Calculated properties

Calculations on Ag2GeS3 (Cc) with DFT-r2SCAN yield a magnetic moment of 0.00 μ_B/atom.

With DFT-r2SCAN, we obtain for La2Mn3O9 (P-3m1) a magnetic moment of 0.00 μ_B/atom.

Calculations on VMn2O5 (C2/c) with PBE+U (remark: the magnetic order is undecided) yield a magnetic moment of 0.00 μ_B/atom.

Calculations on Y2Ca2S5 (Amm2) with r²SCAN+rVV10 yield a magnetic moment of 0.00 μ_B/atom.